Simulation summary

SrZn2O3 [Immm] by HSE => E_form -1.90 eV per atom